First-principles data

amorphous InGaZnO4, Ga atom (bonded to 5 O; 2.56 Å from the defect) at interstitial H (charge +1; as a hydroxyl; nearest metals Ga at 2.6 Å, In at 2.6 Å, Zn at 2.6 Å, Zn at 2.9 Å and Ga at 3.2 Å) | r²SCAN (remark: such values missed their lab check; a learned potential made the glass; includes a lasting rearrangement of the glass) | ⁷¹Ga quadrupolar coupling constant C_Q -15.5 MHz | asymmetry parameter η of the electric field gradient tensor 0.81